At the r²SCAN level, P substituting for Sc at the coincidence interface of Al$_3$Sc(111) with N-terminated WC-type TaN(0001) (energetically preferred site, 0.87 nm² of interface per solute atom, 1:4 surface cells matched at 0°, mismatch strain of -1.6% and -1.6% taken up by TaN) (remark: an idealized interface, with no sites tried inside the TaN) shows a shortest P-Al distance from the solute of 2.47 Å, a shortest P-N distance from the solute of 3.33 Å, a Bader charge of the P solute of -1.98 e and a Voronoi volume of the P solute of 16.2 Å³.